DFT results

When 2H beta-GaSe (carriers: electrons) is calculated with a model fitted to full electron-phonon transport (PBEsol, on bands fitted to HSE06's), the n-type PF_max (averaged over directions, model fitted to full electron-phonon matrix elements) is 7.9 μW/(cm K²).
We ran a model fitted to full electron-phonon transport (PBEsol, on bands fitted to HSE06's, with spin-orbit coupling) on Pb2TeI2 in P-3m1, no. 164 (carriers: electrons) and found that its n-type PF_max (averaged over directions, model fitted to full electron-phonon matrix elements) is 6.1 μW/(cm K²).
When Cd2SbI in I-42d, no. 122 (carriers: electrons) is calculated with a model fitted to full electron-phonon transport (PBEsol, on bands fitted to HSE06's, with spin-orbit coupling), the n-type PF_max (averaged over directions, model fitted to full electron-phonon matrix elements) is 8.0 μW/(cm K²).
When 2H-PbI2 in P-3m1, no. 164 (carriers: electrons) is calculated with a model fitted to full electron-phonon transport (PBEsol, on bands fitted to HSE06's, with spin-orbit coupling), the n-type PF_max (averaged over directions, model fitted to full electron-phonon matrix elements) is 3.5 μW/(cm K²).